{"formula": "KGa₃(110) [I-4m2] on Ag₂BaS₂(0001) [P-3m1]", "xc": "r2SCAN+rVV10", "work of separation per unit area [J/m²]": 1.08, "minimum interfacial distance [Å]": 2.49, "interface dipole Δ [eV]": -1.51}